Compound & Symmetry & Case & Method & ρ$_0$ [μΩ-cm] & Specific residual resistivity of the defects ρ$_0$/c [μΩ cm per % of sites] \\
\hline
cubic Rh & Fm$\bar{3}$m & randomly distributed substitutional Ge on Rh sites, N$_{defects}$/N$_{sites}$ = 5.8/100, static ions, directional average & r2SCAN + Kubo-Greenwood on PBEsol geometries & 21.0 & 3.6 \\